Computed values

Tl2LiAgI2Cl2 (space group Pmm2) by HSE -> E_f -0.97 eV atom⁻¹
Fe4GaGeMn2 (space group #38) by optB88-vdW (remark: doubtful: it includes the strain energy of another functional's geometry) -> Mn6GeGa–Fe6GeGa mixing energy (Amm2 endmembers as reference) -3.072 meV atom⁻¹
Al4OsRu (space group #26) by r2SCAN+rVV10 (remark: doubtful: it includes the strain energy of another functional's geometry) -> E_f -0.59 eV atom⁻¹
GeSi6Sn (space group #156) by HSE -> calculated maximum gap around the Fermi energy 0.438 eV, calculated HOMO-LUMO energy gap ΔEHL 0.438 eV
Cu4LaSc (space group #65), Fe-for-Cu substitution, substituted fraction x = 1/16 by HSE -> electronic density of states near the Fermi level (within about 0.4 eV) 0.564 states/eV per atom, spin polarization around the Fermi energy -2.34 %, total spin moment per cell 2.395 μB, maximum atom-resolved spin moment 3.095 μB
GeSi7Ti3V (space group #3), neutral vacancy on the Si sublattice (site 6 of 7), 36-atom supercell by HSE -> electronic density of states near the Fermi level (within about 0.4 eV) 0.306 states/eV per atom
Cu4NiPdZn6 (space group #139) by HSE -> calculated band gap 0.00 eV
TaNb3C2 (space group Pmc21) by GGA-PBEsol -> E_f -0.59 eV atom⁻¹
Cu13Ni2 (space group #2), neutral C interstitial, supercell of 30 atoms, under copper-rich conditions by r²SCAN -> defect formation energy 2.22 eV
As2Sr3 (space group #164), (0001)-oriented surface, thickness t = 20.2 Å by GGA-PBEsol -> ionization potential 3.05 eV
NiPt9Ta2 (space group #123) by GGA-PBEsol -> electronic density of states near the Fermi level (within about 0.4 eV) 0.738 states/eV per atom, spin polarization around the Fermi energy -24.40 %, maximum atom-resolved spin moment 0.600 μB
GePdZr (space group #62) by MACE-MPA-0+D3(BJ) (machine-learned potential) -> cell volume per atom 16.8 Å³ per atom
Gd2Te3 (space group #62), (100)-oriented surface, thickness t = 17.9 Å by HISS -> total magnetic moment per atom 2.80 μ_B/atom
Br3Cs4H (space group #65), Te-for-Br substitution (site 1 of 2), doped with 8.33% tellurium by HSE -> calculated maximum gap around the Fermi energy 2.922 eV, calculated HOMO-LUMO energy gap ΔEHL 1.042 eV, total spin moment per cell 1 μB, maximum atom-resolved spin moment 0.823 μB
Al5CoFe4 (space group #123), Au-for-Co substitution, substituted fraction x = 1/4 by GGA-PBEsol -> a-axis lattice constant 2.862 Å, lattice parameter c 14.23 Å, doped-site bond distance d_avg, averaged over the 8 nearest neighbours 2.598 Å, change in average atomic volume 1.738 %
Cr3O8Zn2 (space group #12), (100)-oriented surface, thickness t = 9.5 Å by DFT-LDA -> maximum atom-resolved spin moment 2.148 μB